Relaxed structures from a DFT study of Te on As's site at the As core of the Lomer edge dislocation in GaAs (F-43m)

They can include metastable forms and reference structures, such as a clean host or a free molecule. Learned potentials proposed many of the starting structures, and made any amorphous part.

The defect in the dipole's cell (As279Ga280Te, charge +1), relaxed in r2SCAN:
560
Lattice="19.9079 -20.1493 -2.0116 19.9108 20.1493 1.9971 0 0 16.0337" pbc="T T T"
As 18.056 -16.488 0.003
As 22.095 -16.528 0.008
Ga 24.434 -12.274 -0.008
Ga 20.441 -12.238 -0.002
Ga 16.544 -12.135 -0.007
Ga 12.631 -11.977 -0.005
As 26.513 -10.881 -0.01
As 22.455 -10.807 -0.009
As 10.615 -10.674 -0.004
As 14.636 -10.676 -0.007
As 18.53 -10.75 -0.006
Ga 8.636 -6.676 -0.003
Ga 12.598 -6.672 -0.005
Ga 16.498 -6.562 -0.006
Ga 20.366 -6.473 -0.008
Ga 24.373 -6.467 -0.01
Ga 28.458 -6.383 -0.011
Ga 32.564 -6.393 -0.012
As 10.615 -5.36 -0.004
As 6.73 -5.225 -0.003
As 14.504 -5.224 -0.005
As 18.355 -5.036 -0.007
As 22.317 -5.026 -0.009
As 26.352 -4.976 -0.011
As 34.678 -4.993 -0.012
As 30.514 -4.861 -0.011
Ga 9.41 -1.241 -0.005
Ga 11.842 -1.243 -0.004
Ga 37.057 -0.874 -0.014
Ga 1.695 -0.836 0
Ga 5.587 -0.83 -0.002
Ga 15.682 -0.823 -0.007
Ga 19.692 -0.743 -0.008
Ga 23.725 -0.699 -0.009
Ga 27.812 -0.622 -0.01
Ga 33.173 -0.636 -0.012
Ga 19.997 -17.87 0.173
As 19.568 -19.411 2.033
Ga 18.283 -15.07 2.013
Ga 22.277 -15.11 2.021
As 20.33 -13.665 1.999
As 24.361 -13.723 2.001
As 16.466 -13.506 2.003
Ga 18.529 -9.355 1.998
Ga 22.454 -9.361 1.997
Ga 26.497 -9.391 1.995
Ga 10.617 -9.331 2
Ga 14.626 -9.329 1.998
As 8.607 -8.017 2.001
As 12.623 -8.014 1.998
As 16.577 -7.931 1.998
As 20.47 -7.897 1.996
As 24.463 -7.927 1.995
As 28.508 -7.878 1.994
Ga 10.618 -4.029 2
Ga 6.853 -3.867 2.002
Ga 14.39 -3.864 1.999
Ga 18.161 -3.624 1.997
Ga 22.129 -3.595 1.995
Ga 34.782 -3.56 2.006
Ga 26.214 -3.521 1.994
Ga 30.502 -3.371 1.994
As 8.794 -2.509 2
As 12.443 -2.515 2.001
As 5.128 -2.214 2.004
As 16.112 -2.214 1.998
As 36.955 -2.176 2.04
As 20.049 -2.148 1.997
As 24.057 -2.117 1.995
As 28.216 -2.025 1.994
As 32.804 -2.035 1.997
Ga 8.199 1.91 2.004
Ga 13.056 1.906 1.999
Ga 4.081 2.098 2.022
Ga 17.182 2.096 1.997
Ga 21.192 2.145 1.996
Ga 25.128 2.205 1.996
Ga 35.915 2.198 2.005
Ga 28.787 2.686 1.996
Ga 32.255 2.679 1.994
As 10.62 3.106 2.001
As 6.253 3.47 2.004
As 14.995 3.466 1.999
As 19.098 3.583 1.997
As 23.068 3.636 1.996
As 26.766 3.935 1.995
As 34.281 3.931 1.991
As 30.525 4.278 1.993
Ga 8.6 7.718 2.001
Ga 12.632 7.714 2
Ga 16.71 7.862 1.998
Ga 20.704 7.896 1.997
Ga 24.597 8.006 1.995
Ga 28.512 8.17 1.994
As 10.615 9.239 2
As 14.629 9.261 1.999
As 18.689 9.333 1.998
As 22.61 9.394 1.995
As 26.504 9.469 1.995
Ga 24.649 13.582 1.995
Ga 16.755 13.667 1.999
Ga 20.78 13.665 1.997
As 18.821 15.109 1.997
As 22.789 15.11 1.996
Ga 19.96 -17.988 4.024
As 22.056 -16.558 4.005
As 18.075 -16.507 4.003
Ga 24.437 -12.27 4.005
Ga 20.44 -12.239 4.004
Ga 16.541 -12.13 4.007
Ga 12.63 -11.977 4.003
As 26.515 -10.879 4
As 22.454 -10.807 4
As 10.615 -10.673 4.004
As 14.634 -10.672 4.004
As 18.53 -10.749 4.003
Ga 8.637 -6.677 4.005
Ga 12.598 -6.672 4.002
Ga 16.498 -6.562 4.002
Ga 20.367 -6.473 4
Ga 24.374 -6.467 3.999
Ga 28.46 -6.382 3.998
Ga 32.566 -6.393 4.002
As 10.615 -5.36 4.004
As 6.731 -5.226 4.006
As 14.505 -5.224 4.003
As 18.355 -5.036 4.001
As 22.317 -5.026 4
As 26.353 -4.975 3.998
As 34.679 -4.996 4.01
As 30.516 -4.861 3.999
Ga 9.407 -1.239 4.005
Ga 11.84 -1.241 4.005
Ga 5.571 -0.826 4.01
Ga 15.682 -0.824 4.002
Ga 1.567 -0.737 4.018
Ga 19.693 -0.743 4.001
Ga 23.727 -0.699 4
Ga 37.303 -0.693 4.008
Ga 27.815 -0.622 3.999
Ga 33.21 -0.629 3.999
As 7.759 0.531 4.008
As 13.485 0.528 4.003
As 3.694 0.695 4.018
As 17.557 0.694 4.001
As 21.587 0.744 4
As 25.622 0.817 4
As 35.416 0.818 4.003
As 29.278 1.344 3.998
As 31.764 1.344 3.998
Ga 10.62 4.632 4.005
Ga 6.41 4.914 4.011
Ga 14.833 4.907 4.003
Ga 18.885 5.006 4.001
Ga 22.851 5.052 4.001
Ga 26.678 5.307 4
Ga 34.37 5.307 3.997
Ga 30.525 5.578 3.998
As 8.585 6.215 4.006
As 12.653 6.211 4.004
As 16.796 6.41 4.003
As 20.814 6.475 4.001
As 24.664 6.631 4
As 28.515 6.837 3.998
As 32.534 6.837 3.996
Ga 10.611 10.742 4.005
Ga 14.637 10.749 4.004
Ga 18.688 10.777 4.002
Ga 22.615 10.785 4
Ga 26.518 10.814 3.999
As 16.676 12.214 4.005
As 20.672 12.246 4.002
As 24.565 12.214 3.999
As 12.624 12.266 4.006
Ga 19.013 16.534 3.997
Ga 22.997 16.509 4.009
As 21.105 17.993 4.017
As 19.56 -19.406 6.006
Ga 18.292 -15.085 6.005
Ga 22.265 -15.127 6.004
As 20.33 -13.667 6.005
As 24.353 -13.73 6.003
As 16.474 -13.514 6.006
Ga 18.53 -9.354 6.006
Ga 22.453 -9.36 6.004
Ga 26.499 -9.389 6.003
Ga 10.617 -9.332 6.008
Ga 14.624 -9.326 6.007
As 8.608 -8.018 6.01
As 12.622 -8.012 6.007
As 16.577 -7.93 6.007
As 20.47 -7.896 6.005
As 24.463 -7.926 6.003
As 28.51 -7.876 6.003
Ga 10.618 -4.029 6.009
Ga 6.853 -3.866 6.01
Ga 14.39 -3.864 6.008
Ga 18.162 -3.624 6.005
Ga 22.129 -3.595 6.004
Ga 26.216 -3.52 6.002
Ga 34.82 -3.524 6.002
Ga 30.511 -3.366 6.002
As 8.794 -2.51 6.009
As 12.443 -2.514 6.009
As 5.129 -2.215 6.013
As 16.113 -2.214 6.006
As 20.049 -2.148 6.005
As 24.058 -2.117 6.004
As 36.993 -2.123 6.003
As 28.219 -2.024 6.002
As 32.82 -2.029 6.003
Ga 8.194 1.912 6.012
Ga 13.055 1.907 6.007
Ga 4.068 2.106 6.02
Ga 17.182 2.096 6.005
Ga 21.192 2.145 6.004
Ga 25.129 2.205 6.004
Ga 35.924 2.213 6.005
Ga 28.791 2.682 6.003
Ga 32.257 2.682 6.002
As 10.619 3.106 6.009
As 6.249 3.47 6.012
As 14.995 3.466 6.007
As 19.099 3.583 6.006
As 23.068 3.636 6.005
As 26.768 3.933 6.003
As 34.28 3.934 6.001
As 30.525 4.278 6.001
Ga 8.601 7.719 6.01
Ga 12.633 7.714 6.009
Ga 16.711 7.862 6.007
Ga 20.704 7.897 6.005
Ga 24.597 8.007 6.004
Ga 28.511 8.17 6.002
As 10.617 9.24 6.009
As 14.63 9.262 6.008
As 18.689 9.334 6.007
As 22.61 9.394 6.004
As 26.504 9.47 6.003
Ga 24.652 13.579 6.005
Ga 16.763 13.673 6.008
Ga 20.778 13.666 6.007
As 18.827 15.118 6.009
As 22.792 15.105 6.011
Ga 19.96 -17.987 7.987
As 22.056 -16.558 8.003
As 18.075 -16.507 8.007
Ga 24.437 -12.271 8.002
Ga 20.44 -12.239 8.005
Ga 16.541 -12.13 8.006
Ga 12.631 -11.977 8.012
As 26.515 -10.879 8.005
As 22.454 -10.807 8.007
As 10.615 -10.674 8.013
As 14.634 -10.672 8.01
As 18.53 -10.749 8.009
Ga 8.637 -6.677 8.014
Ga 12.598 -6.672 8.012
Ga 16.498 -6.562 8.011
Ga 20.367 -6.472 8.009
Ga 24.375 -6.466 8.007
Ga 28.463 -6.38 8.006
Ga 32.575 -6.383 8.005
As 10.616 -5.36 8.013
As 6.731 -5.226 8.014
As 14.504 -5.224 8.012
As 18.355 -5.036 8.01
As 22.317 -5.026 8.008
As 26.354 -4.975 8.007
As 34.691 -4.98 8.004
As 30.52 -4.858 8.006
Ga 9.406 -1.238 8.012
Ga 11.839 -1.24 8.013
Ga 5.566 -0.821 8.015
Ga 15.681 -0.823 8.01
Ga 1.552 -0.739 8.017
Ga 19.693 -0.743 8.009
Ga 23.727 -0.699 8.008
Ga 37.322 -0.696 8.003
Ga 27.815 -0.621 8.006
Ga 33.224 -0.622 8.004
As 7.758 0.531 8.014
As 13.485 0.528 8.011
As 3.687 0.695 8.017
As 17.557 0.694 8.009
As 21.587 0.745 8.009
As 25.622 0.816 8.008
As 35.428 0.817 8.003
As 29.28 1.343 8.006
As 31.767 1.344 8.005
Ga 10.619 4.632 8.013
Ga 6.408 4.916 8.015
Ga 14.833 4.907 8.011
Ga 18.886 5.005 8.01
Ga 22.852 5.052 8.009
Ga 26.679 5.306 8.007
Ga 34.371 5.31 8.004
Ga 30.525 5.578 8.005
As 8.585 6.214 8.013
As 12.653 6.21 8.012
As 16.796 6.41 8.011
As 20.814 6.474 8.009
As 24.665 6.63 8.007
As 28.516 6.836 8.006
As 32.534 6.838 8.005
Ga 10.612 10.742 8.014
Ga 14.64 10.751 8.012
Ga 18.689 10.778 8.011
Ga 22.614 10.786 8.009
Ga 26.518 10.813 8.008
As 16.679 12.216 8.013
As 20.672 12.247 8.011
As 24.566 12.213 8.009
As 12.625 12.265 8.016
Ga 22.992 16.523 8.011
Ga 19.018 16.552 8.011
As 21.101 18 8.011
As 19.567 -19.411 9.978
Ga 18.283 -15.07 9.997
Ga 22.276 -15.109 9.987
As 20.33 -13.665 10.01
As 24.361 -13.723 10.006
As 16.467 -13.506 10.01
Ga 18.53 -9.355 10.013
Ga 22.454 -9.361 10.01
Ga 26.498 -9.391 10.01
Ga 10.617 -9.332 10.017
Ga 14.626 -9.329 10.015
As 8.608 -8.018 10.018
As 12.624 -8.014 10.016
As 16.578 -7.931 10.015
As 20.47 -7.897 10.013
As 24.463 -7.927 10.011
As 28.509 -7.877 10.01
Ga 10.618 -4.028 10.017
Ga 6.852 -3.866 10.017
Ga 14.39 -3.864 10.016
Ga 18.162 -3.624 10.014
Ga 22.129 -3.595 10.012
Ga 26.216 -3.52 10.011
Ga 34.82 -3.524 10.007
Ga 30.511 -3.366 10.009
As 8.794 -2.51 10.016
As 12.443 -2.514 10.017
As 5.128 -2.214 10.018
As 16.113 -2.214 10.014
As 20.049 -2.148 10.013
As 24.058 -2.117 10.012
As 36.993 -2.123 10.004
As 28.219 -2.024 10.01
As 32.82 -2.029 10.006
Ga 8.194 1.912 10.017
Ga 13.055 1.907 10.015
Ga 4.068 2.106 10.013
Ga 17.182 2.096 10.014
Ga 21.192 2.145 10.013
Ga 25.129 2.205 10.012
Ga 35.924 2.213 10
Ga 28.791 2.682 10.009
Ga 32.257 2.682 10.007
As 10.619 3.106 10.017
As 6.249 3.47 10.017
As 14.995 3.466 10.015
As 19.099 3.583 10.014
As 23.068 3.636 10.013
As 26.769 3.933 10.011
As 34.28 3.934 10.008
As 30.525 4.278 10.01
Ga 8.6 7.718 10.017
Ga 12.634 7.714 10.016
Ga 16.711 7.862 10.015
Ga 20.704 7.896 10.013
Ga 24.597 8.006 10.011
Ga 28.512 8.17 10.011
As 10.616 9.238 10.017
As 14.631 9.261 10.016
As 18.689 9.333 10.015
As 22.61 9.394 10.012
As 26.504 9.468 10.011
Ga 24.65 13.582 10.012
Ga 16.765 13.677 10.016
Ga 20.778 13.672 10.014
As 18.826 15.121 10.014
As 22.791 15.11 10.013
Ga 19.995 -17.871 11.839
As 18.056 -16.489 12.006
As 22.094 -16.529 12
Ga 24.434 -12.274 12.014
Ga 20.441 -12.237 12.012
Ga 16.544 -12.135 12.019
Ga 12.631 -11.977 12.02
As 26.513 -10.881 12.015
As 22.455 -10.807 12.015
As 10.616 -10.674 12.021
As 14.636 -10.676 12.02
As 18.53 -10.75 12.018
Ga 8.637 -6.677 12.022
Ga 12.599 -6.672 12.02
Ga 16.499 -6.562 12.019
Ga 20.367 -6.473 12.017
Ga 24.374 -6.467 12.015
Ga 28.46 -6.382 12.014
Ga 32.565 -6.393 12.008
As 10.616 -5.36 12.021
As 6.731 -5.225 12.021
As 14.505 -5.224 12.02
As 18.355 -5.036 12.018
As 22.317 -5.026 12.016
As 26.353 -4.976 12.015
As 34.679 -4.997 11.999
As 30.516 -4.861 12.012
Ga 9.406 -1.239 12.02
Ga 11.84 -1.24 12.021
Ga 5.571 -0.826 12.021
Ga 15.682 -0.823 12.019
Ga 1.567 -0.737 12.015
Ga 19.693 -0.743 12.018
Ga 23.727 -0.699 12.016
Ga 37.303 -0.693 11.999
Ga 27.814 -0.622 12.014
Ga 33.21 -0.629 12.01
As 7.759 0.531 12.022
As 13.485 0.528 12.019
As 3.694 0.695 12.015
As 17.557 0.694 12.018
As 21.587 0.745 12.017
As 25.622 0.817 12.017
As 35.416 0.818 12.002
As 29.278 1.344 12.014
As 31.764 1.344 12.012
Ga 10.62 4.632 12.02
Ga 6.41 4.914 12.019
Ga 14.833 4.907 12.02
Ga 18.885 5.006 12.018
Ga 22.851 5.052 12.017
Ga 26.678 5.307 12.014
Ga 34.37 5.307 12.011
Ga 30.525 5.578 12.013
As 8.585 6.214 12.021
As 12.653 6.21 12.02
As 16.796 6.41 12.019
As 20.814 6.475 12.018
As 24.664 6.631 12.015
As 28.516 6.836 12.015
As 32.534 6.837 12.013
Ga 10.611 10.741 12.02
Ga 14.64 10.75 12.02
Ga 18.689 10.778 12.019
Ga 22.614 10.786 12.016
Ga 26.518 10.813 12.015
As 16.678 12.216 12.018
As 20.672 12.247 12.016
As 24.566 12.213 12.015
As 12.625 12.265 12.017
Ga 22.992 16.523 12.015
Ga 19.018 16.552 12.018
As 21.101 18 12.017
Te 19.502 -19.402 14.023
Ga 18.301 -15.08 14.021
Ga 22.264 -15.111 14.021
As 20.33 -13.659 14.021
As 24.356 -13.729 14.02
As 16.476 -13.518 14.023
Ga 18.53 -9.356 14.023
Ga 22.453 -9.361 14.02
Ga 26.497 -9.392 14.019
Ga 10.617 -9.331 14.025
Ga 14.626 -9.329 14.024
As 8.607 -8.017 14.026
As 12.623 -8.014 14.024
As 16.578 -7.931 14.023
As 20.47 -7.897 14.021
As 24.463 -7.927 14.019
As 28.508 -7.878 14.018
Ga 10.618 -4.029 14.025
Ga 6.853 -3.867 14.026
Ga 14.39 -3.864 14.024
Ga 18.161 -3.624 14.022
Ga 22.129 -3.595 14.021
Ga 34.782 -3.56 14.003
Ga 26.214 -3.521 14.019
Ga 30.501 -3.372 14.016
As 8.794 -2.509 14.024
As 12.444 -2.515 14.025
As 5.128 -2.214 14.027
As 16.112 -2.214 14.023
As 36.955 -2.176 13.966
As 20.049 -2.148 14.022
As 24.057 -2.117 14.021
As 28.216 -2.025 14.019
As 32.804 -2.035 14.012
Ga 8.199 1.91 14.025
Ga 13.056 1.906 14.023
Ga 4.081 2.098 14.011
Ga 17.182 2.096 14.022
Ga 21.192 2.145 14.021
Ga 25.128 2.205 14.021
Ga 35.914 2.198 14.001
Ga 28.787 2.686 14.016
Ga 32.255 2.679 14.016
As 10.62 3.106 14.025
As 6.253 3.47 14.025
As 14.995 3.466 14.024
As 19.098 3.583 14.022
As 23.068 3.636 14.022
As 26.766 3.935 14.018
As 34.281 3.931 14.018
As 30.525 4.278 14.018
Ga 8.6 7.718 14.025
Ga 12.633 7.714 14.024
Ga 16.711 7.862 14.023
Ga 20.704 7.897 14.022
Ga 24.597 8.006 14.02
Ga 28.512 8.17 14.019
As 10.615 9.239 14.025
As 14.63 9.261 14.023
As 18.689 9.334 14.023
As 22.61 9.394 14.02
As 26.504 9.47 14.02
Ga 24.652 13.579 14.018
Ga 16.763 13.673 14.023
Ga 20.778 13.666 14.021
As 18.827 15.118 14.02
As 22.792 15.105 14.015
As 7.766 0.532 16.031
As 13.485 0.527 16.028
As 3.718 0.706 16.034
As 17.556 0.694 16.026
As 21.586 0.745 16.025
As 25.62 0.817 16.025
As 35.368 0.83 16.02
As 29.267 1.35 16.023
As 31.748 1.345 16.022
Ga 10.619 4.631 16.03
Ga 6.409 4.912 16.031
Ga 14.832 4.907 16.028
Ga 18.885 5.006 16.027
Ga 22.851 5.052 16.026
Ga 26.678 5.307 16.023
Ga 34.372 5.307 16.021
Ga 30.526 5.578 16.022
As 8.584 6.214 16.03
As 12.652 6.21 16.029
As 16.795 6.41 16.028
As 20.814 6.475 16.026
As 24.664 6.631 16.024
As 28.516 6.836 16.023
As 32.536 6.837 16.021
Ga 10.61 10.741 16.029
Ga 14.637 10.749 16.028
Ga 18.688 10.777 16.027
Ga 22.615 10.785 16.025
Ga 26.517 10.814 16.024
As 16.676 12.214 16.026
As 20.672 12.246 16.025
As 24.565 12.215 16.024
As 12.624 12.266 16.027
Ga 19.014 16.534 16.032
Ga 22.997 16.509 16.017
As 21.105 17.993 16.011
